Simulation summary

- HgPb2 intermetallic [#140], constrained to the RhPb2 lattice: r2SCAN nearest-neighbor distance averaged over all atoms 2.942 angstrom, average distance from the Hg site to its 10 nearest neighbors 2.942 angstrom
- barium zirconium titanium oxide Ba2ZrTiO6 [#25], +2.25% shear deformation between [001] and [100]: PBE (remark: doubtful: the cells may differ in a second way, such as a distortion that only some of them made, so their differences needn't come from the stated change) nearest-neighbor distance averaged over all atoms 2.137 angstrom, smallest first-neighbour distance of barium 2.837 angstrom, largest Ba–ligand distance in the first coordination shell 3.127 angstrom
- NbC (niobium(IV) carbide) [#194], constrained to the NbN lattice: PBE nearest-neighbor distance averaged over all atoms 2.215 angstrom, average distance from the C site to its 6 nearest neighbors 2.215 angstrom
- Ni2Al5 intermetallic [#166], +1.6% biaxial strain in (0001), no Poisson relaxation: LDA nearest-neighbor distance averaged over all atoms 2.485 angstrom, smallest first-neighbour distance of nickel 2.424 angstrom, largest Ni–ligand distance in the first coordination shell 2.442 angstrom
- ordered PbS0.5Se0.5, isolated sheet: PBE nearest-neighbor distance averaged over all atoms 2.755 angstrom, thickness d from the bottommost to the topmost atom 2.805 angstrom, unit-cell edge length a 4.321 angstrom, average distance from the Pb site to its 3 nearest neighbors 2.895 angstrom
- mercury gallium vanadium oxide Hg4GaVO8 [#22], +5.4% shear deformation between [001] and [010]: PBE+D3(BJ) nearest-neighbor distance averaged over all atoms 1.887 angstrom, smallest first-neighbour distance of oxygen 1.720 angstrom, largest O–ligand distance in the first coordination shell 2.075 angstrom
- 1T-SnSSe, +1% biaxial strain in (0001), no Poisson relaxation: PBE+D3(BJ) nearest-neighbor distance averaged over all atoms 2.655 angstrom, smallest first-neighbour distance of tin 2.627 angstrom, largest Sn–ligand distance in the first coordination shell 2.711 angstrom
- cadmium indium aluminum oxide CdInAlO4 [#160], +1.6% biaxial strain in (11-20), no Poisson relaxation: PBEsol nearest-neighbor distance averaged over all atoms 2.021 angstrom, smallest first-neighbour distance of oxygen 1.869 angstrom, largest O–ligand distance in the first coordination shell 2.246 angstrom
- LiCa2LaTi4O12 [#139], constrained to the LiSr2LaTi4O12 lattice: LDA nearest-neighbor distance averaged over all atoms 2.068 angstrom, average distance from the Ca site to its 12 nearest neighbors 2.709 angstrom
- SrCaVO4 [I4mm], -2.4% uniaxial strain along [001], other dimensions held: PBEsol nearest-neighbor distance averaged over all atoms 2.014 angstrom, smallest first-neighbour distance of strontium 2.315 angstrom, largest Sr–ligand distance in the first coordination shell 2.655 angstrom
- InAlAsSb [#156], +1.5% biaxial strain in (10-10), no Poisson relaxation: PBEsol nearest-neighbor distance averaged over all atoms 2.581 angstrom, smallest first-neighbour distance of antimony 2.674 angstrom, largest Sb–ligand distance in the first coordination shell 2.857 angstrom
- trigonal K3NaCr2O8, uniaxially strained by +3% along [0001], zero transverse strain: PBEsol nearest-neighbor distance averaged over all atoms 1.932 angstrom, smallest first-neighbour distance of potassium 2.639 angstrom, largest K–ligand distance in the first coordination shell 2.946 angstrom